Simulation summary

Within HSE06 on r²SCAN geometries, a Ga atom (bonded to 4 O at 1.83 to 1.92 Å) in amorphous InGaZnO_x (In/Ga/Zn molar ratio 2/1/1) (pristine structure from quench run 7) (remark: such values missed their lab check; a learned potential made the glass) is found to have a nuclear quadrupole coupling constant C_Q of ⁷¹Ga of 24.5 MHz. Within LDA, Hf0.5Zr0.5O2:Ge (Pca2₁, Ge on 3.12% of cation sites) (zero external stress, one special quasi-random Zr16Hf15GeO64 cell, domain-wall-free switching with interchange of the spacer and polar layers) (remark: not checked against measurements) is found to have a ΔE between final and initial polarization states, E_final − E_initial, with dopants kept on their original sites of 0.2 meV per formula unit and a spontaneous polarisation along c, taken as half the switched charge of 53.1 μC cm⁻². P(CH3)3 adsorbed on Al-terminated θ-CuAl2(001) was studied in rev-vdW-DF2 (remark: this method missed its lab check), where its adsorbate binding energy (negative = attractive) equals -1.19 eV and its formation energy taking CH4(g), PH3(g) and H2(g) as reference states equals 0.16 eV. an O-O dimer formed by self-trapped holes (peroxide, defect charge +2) in an amorphous oxide with cation ratio In:Ga:Zn = 10:1:1 (on atoms up to a few Å from a valence-band-edge O atom initially bound to Zn at 1.91 Å and to In at 2.09 and 2.11 Å, Fermi energy at the conduction band edge, with respect to the perfect film) was studied in DD-PBE0 (remark: a learned potential made the glass; not checked against measurements, and a related check on crystals missed; one site in one model), where its ΔE_f (charge +2) equals 2.85 eV. A vacancy of Hf in HfSiO4 (I41/amd) (charge +2, spin 1, about C2 symmetry, nucleus: Hf with 8 O at 2.04 to 2.39 Å, 2.34 Å from the atom with the most spin, mean of 2 alike) was studied in DD-PBE0 on HSE06 geometries (remark: the state is in doubt), where its N↑ − N↓ in the atom's Voronoi cell equals -0.010 electrons. the gas-phase reaction CHCCHCHCCH → CHCCHCCCH + H was studied in a collision-limit estimate on ωB97M(2)//PBE0-D3(BJ) with Lindemann falloff (remark: not checked against measurements), where its common logarithm of an upper bound to k in s⁻¹ at 300 °C, N2 bath gas at 100 Pa equals -22.0. Within r²SCAN+rVV10, SiMe3(OH) adsorbed on bare Cu(111) (non-dissociative adsorption, θ = 1.14 nm⁻²) is found to have a total Bader charge summed over the adsorbate atoms, net of nuclear charge of -0.02 e and a ΔΦ of -1.10 eV. Within r²SCAN molecular dynamics, one impact of a neutral 5 eV H atom on bare Si(100) p(2x2) slab with tilted dimers (incident along the normal, on a line that passes 1.79 Å from Si at the top and 0.84 Å from Si 1.4 Å below the top, slab at 0 K) (remark: the total energy wasn't well conserved; the slab is thin for this impact; one trajectory, not a mean) is found to have a final kinetic energy of the remaining atoms after 167 fs of 1.01 eV, a ΔE_pot(t_end = 167 fs) of 1.00 eV and an accumulated damping loss E_damp to the surrounding solid at the last time step (t = 167 fs) of 0.43 eV.